Zr6RuSi2 [P-62m], on the lattice of Zr6RuGa2 / SCAN / mean density of states in a window of roughly ±0.2 eV centred on E$_{F}$ 0.980 states/eV per atom
palladium monosilicide [P6$_{3}$/mmc], P = 3 GPa / r2SCAN / theoretical band gap 0.00 eV [lab value: PdSi (B31, Pnma) at ambient pressure: band gap = 0 eV (a metal, no gap)]
VNb$_{2}$Pt$_{2}$S$_{10}$ [P$\bar{3}$m1] / r2SCAN+D3(BJ) / ρ$_{calc}$ 5.518 g/cm3 / average nearest-neighbour interatomic distance 2.418 Å / lattice parameter a 3.429 Å / lattice constant c 28.01 Å / mean Nb-site bond distance (CN = 6) 2.483 Å
CaMoS$_{4}$ [I4$_{1}$/a] / PET-MAD-S 1.6 (machine-learned potential) / minimum optical phonon frequency ω$_{min}$ at the Γ point (imaginary modes negative) 57.95 1/cm
TbPdC$_{2}$ [Amm2], keeping the TbNiC$_{2}$ lattice / PBEsol+U / magnetic moment 1.53 μB/atom
CaInSbSe [R3m] / LDA / conduction-band effective mass 0.05 m_0
TaW2Al5 [P4/mmm] / PBEsol (remark: doubtful: the cell is unstable against strain in DFT) / elastic stiffness c11 170.1 GPa / elastic stiffness c12 223.4 GPa / elastic stiffness c13 123.7 GPa / elastic stiffness c33 232.9 GPa / elastic stiffness c44 100.9 GPa
Ba$_{2}$CN$_{2}$Cl$_{2}$ [C2/m], keeping the Eu$_{2}$CN$_{2}$Cl$_{2}$ lattice / HLE17 / hole eff. mass (directional harmonic avg.) 4.555 m_0
ZnIn$_{5}$ [Cmmm] / optB88-vdW / mean density of states in a window of roughly ±0.2 eV centred on E$_{F}$ 0.428 states/eV per atom
CaHgGe [Pnma] / r2SCAN / V/N 23.3 Å³/atom
Lu$_{2}$Cu$_{2}$S$_{5}$ [P4$_{2}$/m] / PET-OMat-S (machine-learned potential) / ΔE$_{f}$ -1.06 eV per atom
Mg4FeSTe4 [I-4] / AM05 / magnetic moment 0.40 μB/atom